Computed values

formula & case & theory & remark & result \\
\hline
Cl loss from Si$_{2}$Cl$_{6}$* to give SiCl$_{2}$SiCl$_{3}$* and Cl* on the Si-terminated (111) facet of CoSi$_{2}$ already carrying 2.7 Co adatoms per nm² & 1.12 nm² surface supercell & harmonic transition-state theory on RPBE//rev-vdW-DF2 & DFT didn't follow the whole path; the saddle is mainly another motion than the bond's breaking; the reactant is unbound in this method, so this means little & log10(k$_{1}$/s⁻¹), forward step, T = 200 °C 11.0; log10(k$_{1}$/s⁻¹), forward step, T = 300 °C 11.2; log10(k$_{1}$/s⁻¹), forward step, T = 400 °C 11.4 \\
Ti(CH$_{3}$)Cl$_{3}$* → TiCl$_{3}$* + CH$_{3}$* on Si-terminated C54-TiSi$_{2}$(111) & - & harmonic transition-state theory on r2SCAN+rVV10//rev-vdW-DF2 & the same calculation in rev-vdW-DF2 missed its lab check on barriers; the surface itself rearranges & log10(k$_{1}$/s⁻¹), forward step, T = 200 °C 10.9; log10(k$_{1}$/s⁻¹), forward step, T = 300 °C 11.2; log10(k$_{1}$/s⁻¹), forward step, T = 400 °C 11.4; log₁₀(k_−1/s⁻¹), reverse step, per site with θ = 1 for each reacting adsorbate, T = 300 °C 7.4; log10 of the reactive sticking probability at 300 °C 0.0 \\
reaction Rh(Me-amd)* + O* → Rh* + CH3NC(CH3)(O)NCH3* on Rh(111) & Me-amd: N,N'-dimethylacetamidinate & harmonic transition-state theory on r2SCAN+rVV10//rev-vdW-DF2 & the same calculation in rev-vdW-DF2 missed its lab check on barriers; the saddle is only one stage's, and another may be higher; the barrier may be too low, as DFT didn't follow the whole path; DFT didn't follow the whole path; the slab's lower magnetic state isn't used & log10 of the forward rate coefficient in s⁻¹ per surface site at 200 °C, for unit coverages of the reactants 0.7; log10 of the forward rate coefficient in s⁻¹ per surface site at 300 °C, for unit coverages of the reactants 2.7; log10 of the forward rate coefficient in s⁻¹ per surface site at 400 °C, for unit coverages of the reactants 4.1 \\
dissociation step *SiCl$_{3}$CH$_{3}$ → *CH$_{3}$ + *SiCl$_{3}$ on the (111) facet of Ir & - & harmonic transition-state theory on RPBE//rev-vdW-DF2 & only an estimate, as no saddle converged; the reactant is unbound in this method, so this means little & log10(k$_{1}$/s⁻¹), forward step, T = 200 °C 0.4; log10(k$_{1}$/s⁻¹), forward step, T = 300 °C 2.5; log10(k$_{1}$/s⁻¹), forward step, T = 400 °C 3.9 \\
the reaction Sc(CH3CH(CH2)CH3)Cl2* + H* → ScCl2* + CH3CH(CH3)CH3* on Al/Sc-terminated Al3Sc(111) & - & harmonic transition-state theory on optB88-vdW//rev-vdW-DF2 & the same calculation in rev-vdW-DF2 missed its lab check on barriers; the saddle is only one stage's, and another may be higher; DFT didn't follow the whole path & log10 of the forward rate coefficient in s⁻¹ per surface site at 200 °C, for unit coverages of the reactants 4.8; log10 of the forward rate coefficient in s⁻¹ per surface site at 300 °C, for unit coverages of the reactants 6.2; log10 of the forward rate coefficient in s⁻¹ per surface site at 400 °C, for unit coverages of the reactants 7.3; log₁₀(k_−1/s⁻¹), reverse step, per site with θ = 1 for each reacting adsorbate, T = 300 °C 6.2 \\
splitting of Rh(CH3)Cl2* into RhCl2* + CH3* on the mixed aluminum/rhodium-terminated RhAl(110) surface & - & harmonic transition-state theory on rev-vdW-DF2 & this method missed its lab check on barriers & log10(k$_{1}$/s⁻¹), forward step, T = 200 °C 5.8; log10(k$_{1}$/s⁻¹), forward step, T = 300 °C 6.9; log10(k$_{1}$/s⁻¹), forward step, T = 400 °C 7.7; log₁₀(k_−1/s⁻¹), reverse step, per site with θ = 1 for each reacting adsorbate, T = 300 °C 4.7 \\
SiC* → C* + Si* on Al/Ni-terminated NiAl(110) & - & harmonic transition-state theory on rev-vdW-DF2 & this method missed its lab check on barriers & log10(k$_{1}$/s⁻¹), forward step, T = 200 °C 4.4; log10(k$_{1}$/s⁻¹), forward step, T = 300 °C 5.8; log10(k$_{1}$/s⁻¹), forward step, T = 400 °C 6.8; log₁₀(k_−1/s⁻¹), reverse step, per site with θ = 1 for each reacting adsorbate, T = 300 °C 5.8 \\
reaction Ni(Me-amd)2* → Ni(Me-amd)* + Me-amd* on Ni-terminated δ-Ni2Si(100) (axes b < a < c) precovered with 6.4 CH3 per nm² & 1.57 nm² cell, Me-amd: N,N'-dimethylacetamidinate & harmonic transition-state theory on r2SCAN+rVV10//rev-vdW-DF2 & the same calculation in rev-vdW-DF2 missed its lab check on clean surfaces' barriers; the surface itself rearranges; the layer rearranges into a higher form than its reference, and a lower one may exist; the barrier may be too high, as the path starts above the reactants' lowest state; the saddle has no imaginary mode on a rigid slab; DFT didn't follow the whole path; the saddle is mainly another motion than the bond's breaking; may be too fast, as any rise to the separated fragments isn't counted & log10(k$_{1}$/s⁻¹), forward step, T = 200 °C 3.7; log10(k$_{1}$/s⁻¹), forward step, T = 300 °C 5.2; log10(k$_{1}$/s⁻¹), forward step, T = 400 °C 6.3 \\